{"formula": "dissociative electron attachment to gas-phase Cu(OH) giving Cu⁻ + OH", "xc": "ωB97M-V//ωB97X-D3(BJ)", "remark": "not checked against measurements", "0 K thermochemical threshold energy [eV]": 2.06}
{"formula": "clean (110) surface of tungsten", "case": "bis(cyclopentadienyl)dimethylhafnium adsorbed on a full inhibitor layer of butylphosphonic acid (bound by BuPO3H2 → PC4H10O3* + ½ H2; 5.4 per nm²), less one molecule per cell,, 1.48 nm² cell", "xc": "optB88-vdW//r2SCAN+rVV10", "remark": "not checked against measurements; its electronic state is in doubt; the reference layer relaxed to a lower form", "adsorption energy for molecular (undissociated) adsorption, negative if favorable [eV]": -0.67}
{"formula": "amorphous SiO2 with 4.1 OH per 100 Å² of surface", "case": "(cyclopentadienyl)tris(dimethylamido)hafnium adsorbed on a full inhibitor layer of bis(dimethylamino)dimethylsilane (bound by SiMe2(NMe2)2 + H* → SiC4H12N* + C2H7N; 2.1 per nm²), less one molecule per cell,, 1.45 nm² cell", "xc": "r2SCAN+rVV10", "remark": "one patch of a glass that a learned potential made; the reference layer relaxed to a lower form; the slab has a lower form", "shortest H–Si distance between the molecule and the surface (H in the molecule, Si in the surface) [angstrom]": 3.00, "Hf height of the precursor above the pristine layer's top heavy atom [angstrom]": 0.9, "net molecular charge in the adsorbed state (Bader partitioning) [e]": 0.01}
{"formula": "ferroelectric orthorhombic HfO2", "case": "silicon substituting for hafnium paired with nitrogen substituting for oxygen, in its lowest form at each charge", "xc": "DD-r2SCAN", "remark": "not checked against measurements", "lowest principal value of the elastic dipole tensor for q = +3, E_F = E_VBM (positive = expansive) [eV]": -9.6, "middle of the three eigenvalues of the elastic dipole P, charge state q = +3, Fermi level pinned at the VBM, P > 0 for expansion [eV]": -1.3, "largest elastic dipole eigenvalue at charge +3, Fermi energy at the valence-band maximum (positive if the lattice expands) [eV]": 1.2}
{"formula": "an extra Li atom in amorphous SiOₓ with x = 1.75", "case": "charge +1, Fermi level at mid-gap, mean over cells' lowest sites", "xc": "DFT (r2SCAN)", "remark": "not checked against measurements; the glass is a bond-switching model", "solution energy with respect to elemental bulk Li [eV]": -1.03, "solution energy relative to a free lithium atom [eV]": -2.61}
{"formula": "gaseous SO", "case": "name: sulfur monoxide", "xc": "ωB97M-V//ωB97X-D3(BJ)", "S 3p weight in the excess-electron MO of the relaxed anion [%]": 60, "O 2p weight in the excess-electron MO of the relaxed anion [%]": 36, "weight of the relaxed anion's excess-electron orbital outside the span of the occupied free-atom shells [%]": 4, "root-mean-square (RMS) radius of the orbital occupied by the extra electron in the geometry-optimized anion [angstrom]": 1.6}
{"formula": "amorphous-phase InGaZnO4", "case": "O atom (bonded to 3 In and 1 Ga; 3.79 Å from the defect) at interstitial H (charge -1; as a hydroxyl; nearest metals Ga at 2.3 Å, In at 2.8 Å, In at 2.9 Å, In at 3.2 Å and In at 3.3 Å)", "xc": "DFT (r2SCAN)", "remark": "such values missed their lab check; a learned potential made the glass; it may ionize in a larger cell; metals trap two of the electrons, and in HSE06 such forms are almost never as stable as charge +1", "C_Q(¹⁷O) [MHz]": 1.74, "asymmetry parameter η of the electric field gradient tensor": 0.62}
{"formula": "amorphous Al2O3 with 7.2 OH per 100 Å² of surface", "case": "reaction O-H* + GaCl3 → O-GaCl2* + HCl, 1.11 nm² cell, gas at 10 Pa", "xc": "transition-state theory on rev-vdW-DF2//r2SCAN+rVV10", "remark": "this method missed its lab check on sticking probabilities; includes a surface proton's move; one patch of a glass that a learned potential made; other bonds change too; the saddle covers only part of the step; the slab has a lower form; with estimated vibrations", "log10 of the net turnover frequency in s⁻¹ at 150 °C, neglecting competing reactions": -2.6, "log10 of the net turnover frequency in s⁻¹ at 250 °C, neglecting competing reactions": 0.1, "log10 of the net turnover frequency in s⁻¹ at 350 °C, neglecting competing reactions": 1.9, "log10 of the net turnover frequency in s⁻¹ at 450 °C, neglecting competing reactions": 2.3}
{"formula": "single-layer MoS2 stacked on polar single-layer CuGaP2Se6", "case": "2×2 on 1×1 cells, the polar layer strained to fit, the polar layer's dipole towards MoS2, which lies on its side with the Cu", "xc": "rev-vdW-DF2 with spin-orbit coupling", "remark": "not checked against measurements", "computed E_gap [eV]": 0.90}
{"formula": "clean (0001) surface of cobalt", "case": "bis(cyclopentadienyl)cobalt adsorbed on a full inhibitor layer of aniline (bound by aniline → C6H6N* + ½ H2; 2.0 per nm²), 1.47 nm² cell", "xc": "transition-state theory on optB88-vdW//r2SCAN+rVV10", "remark": "not checked against measurements; its electronic state is in doubt; the inhibitors move aside, over an unknown barrier; with estimated vibrations", "Arrhenius activation energy E_a,des for desorption of the intact molecule, T = 250 °C [eV]": 1.04, "log10 k_des (k_des in s⁻¹) for desorption of the intact molecule at 150 °C": 4.1, "log10 k_des (k_des in s⁻¹) for desorption of the intact molecule at 250 °C": 6.5, "log10 k_des (k_des in s⁻¹) for desorption of the intact molecule at 350 °C": 8.1}
{"formula": "antiparallel bilayer of H-WTe2 on H-MoTe2 sliding from AbA BaB to AbA CbC stacking", "case": "sites lettered from the bottom, anions in capitals, strained to a common lattice", "xc": "optB86b-vdW", "remark": "not checked against measurements", "in-plane lattice parameter a [angstrom]": 3.523, "change in the electrostatic potential offset (upper vacuum plateau minus lower) [mV]": -2.6, "switchable 2D polarisation (half the magnitude of the change in vertical dipole per unit area) [pC/m]": 0.012}
{"formula": "gas-phase dissociative ionization e⁻ + Si(OtBu)2 → Si(OtBu) + OtBu⁺ (rearranged) + 2 e⁻", "xc": "PBE0-D3(BJ)//ωB97X-D3(BJ)", "remark": "not checked against measurements", "0 K thermochemical threshold energy [eV]": 10.48}